Calculated properties

Rb2AgIrCl6 (Fm-3m)
functional: r2SCAN+rVV10
distance to the next valence band: 0.00 eV

Nd4GaSbS9 (No. 41)
functional: DFT (r2SCAN)
distance to the next valence band: 0.00 eV

AgBS2 (No. 4)
functional: DFT (r2SCAN)
distance to the next valence band: 0.00 eV

Nd2HfS5 (No. 62)
functional: DFT (r2SCAN)
distance to the next valence band: 0.22 eV

CaPdO3 (No. 11)
functional: DFT (r2SCAN)
distance to the next valence band: 0.12 eV

Cs2NaAl3F12 (R-3m)
functional: DFT (r2SCAN)
distance to the next valence band: 0.00 eV

Nb3SeI4Br3 (P3m1)
functional: r2SCAN+rVV10
distance to the next valence band: 0.00 eV

MgBr2·H2O (No. 62)
functional: r2SCAN+rVV10
distance to the next valence band: 0.00 eV

C8H10BaN2O7 (No. 15)
functional: r2SCAN+rVV10
distance to the next valence band: 0.00 eV

LuY7O12 (No. 24)
functional: DFT (r2SCAN)
distance to the next valence band: 0.00 eV

LiTaOsSn (No. 216)
functional: DFT (r2SCAN)
distance to the next valence band: 0.00 eV

Ac2SF4 (No. 166)
functional: DFT (r2SCAN)
distance to the next valence band: 0.00 eV

ordered Rb2.5Na0.5As (No. 194)
functional: r2SCAN+rVV10
distance to the next valence band: 0.00 eV

C15H14Br2O4 (P-1)
functional: r2SCAN+rVV10
distance to the next valence band: 0.04 eV

C22H30N12O8Zn (P-1)
functional: r2SCAN+rVV10
distance to the next valence band: 0.02 eV

Tl2PdBr2Cl2 (No. 65)
functional: r2SCAN+rVV10
distance to the next valence band: 0.53 eV